Computed values

Compound; Symmetry; Functional; Remark; Bulk modulus B [GPa]
AgCuV2O4; P-6m2; PET-OMat-S (machine-learned potential); doubtful: it relaxed to a cell whose proportions differ from the given one's by over 8%; 137
LiIrO2; R-3m; BEEF-vdW; -; 117
Au3PSSe3; Cm; PBEsol; -; 39
WMoSiGe3; Cm; MACE-MPA-0 (machine-learned potential); -; 180
Mn3ZnO4; P-43m; PET-OMat-S (machine-learned potential); not the ground state; 109
Ti2PdAu3; P4mm; MACE-MPA-0 (machine-learned potential); -; 169
VFe4AlSn2; R-3m; PET-OMat-S (machine-learned potential); -; 183
Sc2FeRuIn2; Amm2; PBEsol; -; 119
Cd3SnS4; P4/mmm; HSE06; -; 72
InGaSe3; Cc; MACE-MPA-0 (machine-learned potential); -; 25
AgSbF4; P4/mmm; PBEsol; -; 85
Ca2AgSi; Fm-3m; PET-OMAD-S (machine-learned potential); -; 47
Ni2PtMn; P4/mmm; HSE06; -; 151
BaBiSe3; Imma; optB88-vdW; -; 41
AsFCl2; Cm; r²SCAN+D3(BJ); doubtful: it relaxed to a cell whose proportions differ from the given one's by over 8%; 9
CdZnAl2In2O8; Cm; Hartree-Fock; doubtful: this method may have relaxed the cell to another structure than the given one; 153
half-Heusler LiMgSb; -; PBEsol; -; 39
K2TeBr4I2; I4/m; HISS; -; 8
YScIrZn; F-43m; HSE06; -; 111
Mn4Ni4BiSb3; P-43m; PBEsol; -; 123
LiZn2GaO4; I-42m; PBEsol; -; 117
CaRuZn; Imma; PBEsol; -; 103
Sr4In6O12Te; I-43m; LC-ωPBE; -; 68
CaZnAl; P-62m; PBEsol; -; 54